Simulation summary

Th2PoTe (Fm-3m, cubic) | DFT-PBEsol | logarithmic average phonon frequency ω_log: 11.4 meV | product λ⟨ω²⟩ of EPC constant and mean square phonon frequency: 14 meV²
LaNi (Cmcm, orthorhombic) | DFT-PBEsol | logarithmic average phonon frequency ω_log: 8.5 meV | London penetration depth λ_L in the clean limit: 54 nm | ξ_0 (clean limit): 287 nm | relative width of the superconducting gap distribution on the Fermi surface: 32 % | product λ⟨ω²⟩ of EPC constant and mean square phonon frequency: 62 meV²
RaAg2 (Fd-3m, cubic) | DFT-PBEsol | logarithmic average phonon frequency ω_log: 5.7 meV | product λ⟨ω²⟩ of EPC constant and mean square phonon frequency: 14 meV²
PtGe2 (Fm-3m) | DFT-PBEsol | logarithmic average phonon frequency ω_log: 8.6 meV | London penetration depth λ_L in the clean limit: 42 nm | ξ_0 (clean limit): 269 nm | relative width of the superconducting gap distribution on the Fermi surface: 26 % | product λ⟨ω²⟩ of EPC constant and mean square phonon frequency: 117 meV²
YBeBr (P-3m1, trigonal) | DFT-PBEsol | logarithmic average phonon frequency ω_log: 19.4 meV | London penetration depth λ_L in the clean limit: 94 nm | ξ_0 (clean limit): 69 nm | relative width of the superconducting gap distribution on the Fermi surface: 20 % | product λ⟨ω²⟩ of EPC constant and mean square phonon frequency: 647 meV²
YTaC2 (R-3m, rhombohedral) | DFT-PBEsol | logarithmic average phonon frequency ω_log: 30.6 meV | product λ⟨ω²⟩ of EPC constant and mean square phonon frequency: 533 meV²
BaAlGe (P63/mmc, hexagonal) | DFT-PBEsol | logarithmic average phonon frequency ω_log: 7.2 meV | London penetration depth λ_L in the clean limit: 82 nm | ξ_0 (clean limit): 45 nm | relative width of the superconducting gap distribution on the Fermi surface: 32 % | product λ⟨ω²⟩ of EPC constant and mean square phonon frequency: 139 meV²
L12 LaPd3 | DFT-PBEsol | logarithmic average phonon frequency ω_log: 12.5 meV | product λ⟨ω²⟩ of EPC constant and mean square phonon frequency: 22 meV²
CsCl-type MgAu | DFT-PBEsol | logarithmic average phonon frequency ω_log: 8.0 meV | product λ⟨ω²⟩ of EPC constant and mean square phonon frequency: 68 meV²
Lu2RuTl (P4/mmm, tetragonal) | DFT-PBEsol | logarithmic average phonon frequency ω_log: 9.4 meV | product λ⟨ω²⟩ of EPC constant and mean square phonon frequency: 36 meV²
Zr2AsP (R-3m, rhombohedral) | DFT-PBEsol | logarithmic average phonon frequency ω_log: 17.5 meV | London penetration depth λ_L in the clean limit: 53 nm | ξ_0 (clean limit): 675 nm | relative width of the superconducting gap distribution on the Fermi surface: 65 % | product λ⟨ω²⟩ of EPC constant and mean square phonon frequency: 215 meV²
Pd2ZnSb (Fm-3m, cubic) | DFT-PBEsol | logarithmic average phonon frequency ω_log: 6.7 meV | London penetration depth λ_L in the clean limit: 43 nm | ξ_0 (clean limit): 316 nm | relative width of the superconducting gap distribution on the Fermi surface: 60 % | product λ⟨ω²⟩ of EPC constant and mean square phonon frequency: 65 meV²